CdAl2Te4 (space group I422, #97) was studied in rev-vdW-DF2, where its formation energy equals -0.36 eV per atom.
Within PBEsol, Ag3HfF7 (space group Cm, #8) is found to have a formation energy of -2.19 eV per atom.
MoGeSi (space group P-62m, #189) was studied in PET-OMat-S (machine-learned potential), where its formation energy equals 0.11 eV per atom.
Within LAK, ZrSi2Ge3 (space group P3m1, #156) is found to have a formation energy of 0.21 eV per atom.
Within SG4, La3Sb2Te (space group P-3m1) is found to have a formation energy of -1.40 eV per atom.
Pd2AgZn6 (space group P-62m, #189) was studied in r2SCAN, where its formation energy equals -0.24 eV per atom.
Within SCAN, CaSrBiAsO6 (space group R3, #146) (remark: doubtful: it includes the strain energy of another functional's geometry) is found to have a formation energy of -2.16 eV per atom.
BaKAuF6 (space group C2) was studied in PBEsol (remark: doubtful: it relaxed to a cell whose proportions differ from the given one's by over 8%), where its formation energy equals -2.33 eV per atom.
Within rev-vdW-DF2, In3GaSb4 (space group R3m, #160) (remark: doubtful: it includes the strain energy of another functional's geometry) is found to have a formation energy of -0.07 eV per atom.
Within LDA, MgScAlS4 (space group Imma, #74) (remark: doubtful: it includes the strain energy of another functional's geometry) is found to have a formation energy of -1.60 eV per atom.
PbZn4Te2Se3 (space group Cm) was studied in PBEsol+D3 (remark: doubtful: it includes the strain energy of another functional's geometry), where its formation energy equals -0.42 eV per atom.
CaSc2Te3 (space group P-3m1, #164) was studied in vdW-DF-C09, where its formation energy equals -1.37 eV per atom.
Within vdW-DF2, Ba2SrLa3N3O3 (space group Cm, #8) is found to have a formation energy of -2.43 eV per atom.
Within PBEsol, RbAcTe2 (space group P63/mmc) is found to have a formation energy of -1.45 eV per atom.
WAl (space group P4/nmm, #129) was studied in HSE06 (remark: doubtful: it includes the strain energy of another functional's geometry), where its formation energy equals -0.11 eV per atom.
BaMgS2O8 (space group P-3m1) was studied in r2SCAN+D3(BJ) (remark: doubtful: it includes the strain energy of another functional's geometry), where its formation energy equals -2.38 eV per atom.
Mo2Ge (space group I4/mmm, #139) was studied in PET-MAD-S 1.6 (machine-learned potential), where its formation energy equals -0.02 eV per atom.
Within WC, WRu2Ir (space group P4/mmm, #123) is found to have a formation energy of -0.17 eV per atom.
GeTaSi2C3Sn (space group Cm, #8) was studied in HSE06, where its formation energy equals 0.40 eV per atom.
BaIr2Sn2 (space group I4/mmm, #139) was studied in vdW-DF-cx (remark: doubtful: it includes the strain energy of another functional's geometry), where its formation energy equals -0.43 eV per atom.
Within r2SCAN, SiGe5N8 (space group Cc) (remark: doubtful) is found to have a formation energy of -0.35 eV per atom.
Hg5SSe4 (space group I-4m2, #119) was studied in SOGGA, where its formation energy equals -0.17 eV per atom.
Within SevenNet-l3i5 (machine-learned potential), Al2PTaO8 (space group Cmmm) is found to have a formation energy of -2.51 eV per atom.
Within PBEsol, LaCuO2 (space group P63/mmc) is found to have a formation energy of -2.32 eV per atom.
Within r2SCAN, WCo4Al3 (space group I4/mmm, #139) is found to have a formation energy of -0.40 eV per atom.
Within PBEsol, Al3B2P3As2 (space group R3m, #160) is found to have a formation energy of -0.19 eV per atom.
RuZn2Ge (space group P6_3/mmc, #194) was studied in r2SCAN, where its formation energy equals -0.12 eV per atom.
Within PBEsol, Ir3Si (space group I4/mcm) is found to have a formation energy of -0.40 eV per atom. When Ir3Si (I4/mcm) is measured, the formation enthalpy is -36.7 kcal/mol (298 K).
Within LDA, TiVSi2C4 (space group Pm, #6) is found to have a formation energy of 0.02 eV per atom.
Pb2AsI (space group R-3m, #166) was studied in PBEsol, where its formation energy equals -0.35 eV per atom.
AsP5 (space group Cm) was studied in r2SCAN+D3(BJ), where its formation energy equals 0.03 eV per atom.
Within vdW-DF-cx, Hf3N4 (space group R-3m, #166) (remark: doubtful: it includes the strain energy of another functional's geometry) is found to have a formation energy of -1.81 eV per atom.